one adsorbed Ru atom on an Re(0001) substrate; r2SCAN+rVV10; nearest-neighbour distance to Re at the preferred adsorption site: 2.41 Å; height above the topmost atom of the clean surface at the most stable adsorption site: 1.84 Å; Bader charge at the most stable site: -0.32 e; magnitude of the adatom's Hirshfeld magnetic moment (spin only) at the lowest-energy site: 0.00 Bohr magnetons; E<sub>hcp</sub> − E<sub>fcc</sub>: -0.455 eV